Computed values

Ga₂Se₂Te (I4₁md), +4.5% biaxial strain in the (100) plane, other dimensions held
functional: PBEsol
static dielectric constant κ: 9.7

TiNbAl₄ (F-43m)
functional: PBEsol
V/N: 15.6 Å3/atom

ordered Na₀.₅Li₀.₅S (P-6m2)
functional: PBEsol
remark: doubtful: the gap is so narrow that the bands may be inverted
hole effective mass mh* harmonically averaged over directions: 0.848 m0

Ga₄Al₂N₄SbP (Cm), +3% biaxial strain in the (100) plane
functional: LDA
average DOS within approximately ±0.4 eV of the Fermi level: 0.125 states/eV per atom

Ba₃GeS₄O (R3m)
functional: MACE-MPA-0 (machine-learned potential)
formation enthalpy: -1.74 eV per atom

BaPdTe (I4₁md)
functional: rSCAN
calculated minimum vertical band gap: 0.533 eV

Mg5S4Te (I-4m2), -2% biaxial strain in the (001) plane
functional: r²SCAN+D3(BJ)-ATM
static dielectric constant κ: 6.5

BeCd₃TeSe₃ (R3m)
functional: WC
calculated bandgap energy: 0.87 eV